Q: What does RPBE on rescaled r2SCAN geometries give for I trapped at a vacancy of Ti in TiSi (Pnma) (remark: not checked against measurements; the lowest interstitial has a host atom off its site, which may take a high barrier to reach; in the undisturbed crystal it would dissolve less, bind to vacancies much more strongly and perhaps move faster; the small cell strains the interstitial, raising its energy)?
A: The base-10 logarithm of the number of vacancies per host atom needed to bind half of the iodine atoms at 100 °C is -68.4, the base-10 logarithm of the number of vacancies per host atom needed to bind half of the iodine atoms at 400 °C is -37.8 and the base-10 logarithm of the number of vacancies per host atom needed to bind half of the iodine atoms at 800 °C is -23.6.